Calculated properties

| Compound | Space group | Method | Remark | Formation energy [eV/atom] |
|---|---|---|---|---|
| Bi2RbNaTe4 | C2 | DFT (PBEsol) | - | -0.5 |
| CaNbO3 | R3c | HSE06 hybrid DFT | doubtful: it includes the strain energy of another functional's geometry | -2.8 |
| CaRbCsFI3 | Imm2 | MS2 | doubtful: it includes the strain energy of another functional's geometry | -2.2 |
| V3HfN4 | I4/mmm | r2SCAN meta-GGA | - | -1.3 |